DFT results

Crystal & Space group & System & Method & Average of the two in-plane principal stresses (tension taken as positive) [GPa] \\
\hline
FePt3 & I4/mmm, #139 & biaxially strained by +0.75% in the (001) plane & r2SCAN+rVV10 & 2.170 \\
Y2ZrIr3 & P4/mmm, #123 & biaxially strained by +2% in the (001) plane & DFT (r2SCAN) & 4.166 \\